tantalum carbide (TaC) [Fm-3m, cubic], He at a vacancy trap on the Ta sublattice, He at a site neighboring 6 C / PBEsol on rescaled r2SCAN geometries (remark: not checked against measurements) / binding energy of interstitial helium to the vacancy excluding ZPE (positive for attraction): 5.02 eV / He–vacancy binding energy (relative to interstitial He, positive for attraction, with r2SCAN ZPE correction): 5.05 eV
rhodium silicide (RhSi) [Pnma, orthorhombic], He at a vacancy trap on the Si sublattice, He at a site neighboring 4 Rh / RPBE on rescaled r2SCAN geometries (remark: not checked against measurements) / binding energy of interstitial helium to the vacancy excluding ZPE (positive for attraction): 2.26 eV / He–vacancy binding energy (relative to interstitial He, positive for attraction, with r2SCAN ZPE correction): 2.32 eV